| crystal | system | theory | remark | initial-state chemical shift of the O 1s binding energy from its mean in the defect-free film [eV] | initial-state chemical shift of the O 1s XPS binding energy from the same atom's defect-free value [eV] |
|---|---|---|---|---|---|
| amorphous InGaZnO<sub>4</sub> with a low mass density of 5.53 g cm⁻³ | O atom (bonded to 1 In and 2 Ga; 3.32 Å from the defect) at interstitial H (charge +1; as a hydroxyl; nearest metals Zn at 2.4 Å, In at 2.6 Å, In at 2.7 Å, Ga at 2.9 Å and In at 3.4 Å) | r2SCAN | not checked against measurements; a learned potential made the glass; includes a lasting rearrangement of the glass; without the cell's charged background, about 0.2 eV higher per unit of positive charge; with the core hole its sign may differ | 0.81 | 0.06 |